First-principles data

With HSE06 on r2SCAN geometries, we obtain for an O atom (bonded to 1 In, 1 Ga and 2 Zn at 1.87 to 2.24 Å) in InGaZnO₄ in a low-density amorphous state at 5.24 g/cm³ (defect-free, quenched sample 8) (remark: such values missed their lab check; a learned potential made the glass) a quadrupole coupling C_Q of ¹⁷O of -2.58 MHz.